1. the gas-phase dissociation RhHCl → RhH + Cl: r2SCAN-D4//ωB97X-D3(BJ) (remark: not checked against measurements) bond strength (BDE, 0 K) 3.30 eV
2. dissociation of WSCl₂ into WSCl and Cl in the gas phase: PBE0-D3(BJ)//ωB97X-D3(BJ) (remark: not checked against measurements; a ground state's spin is unsure) bond strength (BDE, 0 K) 4.53 eV
3. dissociation of ZrCl₃Br into ZrCl₂Br and Cl in the gas phase: ωB97M-V//ωB97X-D3(BJ) (remark: not checked against measurements) bond strength (BDE, 0 K) 4.84 eV
4. gas-phase dissociation tBu → Me2C=CH2 + H, parent molecule: tert-butyl radical: PBE0-D3(BJ)//ωB97X-D3(BJ) (remark: not checked against measurements) bond strength (BDE, 0 K) 1.65 eV
5. the gas-phase dissociation AlH(OSiMe3) → AlH + OSiMe3: PBE0-D3(BJ)//ωB97X-D3(BJ) (remark: not checked against measurements) bond strength (BDE, 0 K) 4.25 eV
6. dissociation of AsHCl₂ into AsCl₂ and H in the gas phase: r2SCAN-D4//ωB97X-D3(BJ) (remark: not checked against measurements) bond strength (BDE, 0 K) 2.66 eV
7. gas-phase dissociation SiH(NMe2) → Si(NMe2) + H: ωB97M-V//ωB97X-D3(BJ) (remark: not checked against measurements) bond strength (BDE, 0 K) 3.26 eV
8. gas-phase dissociation TeCl(OEt) → Te(OEt) + Cl: r2SCAN-D4//ωB97X-D3(BJ) (remark: not checked against measurements) bond strength (BDE, 0 K) 2.77 eV
9. dissociation of CH₃OO into OCH₃ and O in the gas phase, parent molecule: methylperoxyl radical: ωB97M-V//ωB97X-D3(BJ) (remark: not checked against measurements) bond strength (BDE, 0 K) 2.63 eV
10. dissociation of Si(O)H into SiH and O in the gas phase: ωB97M-V//ωB97X-D3(BJ) (remark: not checked against measurements) bond strength (BDE, 0 K) 5.97 eV
11. dissociation of OsOCl₂ into OsCl₂ and O in the gas phase: CCSD(T)//ωB97X-D3(BJ) (remark: not checked against measurements; some of this molecule's thresholds have a large triples correction) bond strength (BDE, 0 K) 5.72 eV
12. gas-phase fragmentation of Al(NH₃) into atomic aluminum and NH₃: B2GP-PLYP-D3(BJ)//ωB97X-D3(BJ) (remark: not checked against measurements; a structure keeps a stray imaginary mode) bond strength (BDE, 0 K) 0.47 eV
13. gas-phase dissociation MgCpBr → MgCp + Br: B2GP-PLYP-D3(BJ)//ωB97X-D3(BJ) (remark: not checked against measurements) bond strength (BDE, 0 K) 4.25 eV
14. gas-phase dissociation Hdmae → NMe2 + CH2CH2OH, parent molecule: 2-dimethylaminoethanol: ωB97M-V//ωB97X-D3(BJ) (remark: not checked against measurements) bond strength (BDE, 0 K) 3.39 eV
15. splitting of OsI(g) into atomic osmium and atomic iodine: r2SCAN-D4//ωB97X-D3(BJ) (remark: not checked against measurements; an electronic state is unsure) bond strength (BDE, 0 K) 2.79 eV
16. unimolecular gas-phase decomposition of Co(SiCl₃)(CO)₄ to Co(SiCl₃)(CO)₃ + CO: r2SCAN-D4//ωB97X-D3(BJ) (remark: not checked against measurements) bond strength (BDE, 0 K) 1.73 eV